First-principles data

With B2GP-PLYP-D3(BJ)//ωB97X-D3(BJ), we obtain for the gas-phase ion-pair formation e⁻ + Hf(NMe2)3(O2CH) → Hf(NMe2)2(O2CH)⁺ + NMe2⁻ + e⁻ (remark: not checked against measurements) a 0 K thermochemical threshold energy of 8.85 eV. Calculations on interstitially incorporated Mo in amorphous Al2SiO5 (EF at midgap) with r2SCAN meta-GGA (remark: not checked against measurements; a learned potential made the glass; a higher charge may be more stable) yield a ground-state charge state of 2 e. Calculations on Sb on Ga's site in wurtzite GaN [P63mc] (charge +1, 1 unpaired electron) with r2SCAN meta-GGA yield a Sb displacement from the ideal lattice site of 0.01 Å. With r2SCAN meta-GGA, we obtain for hydrogen interstitial defect in a-In-Sc-O, In/Sc = 5/1 (remark: a learned potential made the glass; probably too shallow; leaves out levels buried in the valence band) a σ of the occupied KS level of H over sites, charge -1 of 0.20 eV. With RPBE ΔSCF on r2SCAN+rVV10 geometries, we obtain for a Si atom (in Cl3Si; bonded to 3 Cl, and to Al of the surface) of the adsorbed product of the step SiCl4 → SiCl3* + Cl* on bare Al(111) surface (at a coverage of 0.91/nm²) (remark: its lab check passed, but had no case like this; the product may have lower forms) an EB(Si 2p3/2) (EF = 0, calibrated to one experimental line) of 101.46 eV. With PBE0-D3(BJ)//ωB97X-D3(BJ), we obtain for the gas-phase dissociative ionization e⁻ + BMe2(OPh) → BMe2 + OPh⁺ + 2 e⁻ (remark: not checked against measurements) a 0 K thermochemical threshold energy of 13.57 eV. Calculations on a parallel bilayer of Sb2Te3 in AbCaB CaBcA stacking (sites lettered from the bottom, anions in capitals) with rev-vdW-DF2 (remark: not checked against measurements; sensitive to the choice of valence shells) yield a vdW gap d_vdW (atomic plane to atomic plane) of 2.751 Å. Calculations on a Zn atom (in C2H5Zn; bonded to C, and to 2 O of the surface) of reacted ZnEt2 (split into C2H5Zn (on O) and C2H5 (on Al)) on bare a-Al2O3 (at a coverage of 0.90/nm²) with HSE06 ΔSCF on r2SCAN+rVV10 geometries (remark: not checked against measurements; one small patch, and a learned potential made the glass; other products may be lower) yield a Zn 2p3/2 binding energy shift with respect to the Zn atom bonded to 2 C in ZnEt2 vapour of -0.54 eV.